First-principles data

With r2SCAN meta-GGA, we obtain for PtPd4Ti2 (space group C2/m) a nearest neighbours (Ti–Pd) of 2.69 Å, a nearest neighbours (Ti–Pt) of 2.69 Å and a nearest neighbours (Pd–Pd) of 2.71 Å.